Computed values

| Compound | Space group | Case | Method | Remark | Work function [eV] | expt. |
|---|---|---|---|---|---|---|
| Co | P6₃/mmc | (20-21) surface, unreconstructed stepped surface, (10-10) terraces with closely spaced top two planes, edge termination second lowest in PBEsol energy, with 6-fold coordinated Co as its least coordinated atom | LDA on rescaled PBEsol geometries | not checked against measurements | 4.76 | Co (hcp, P63/mmc): work function 5 eV |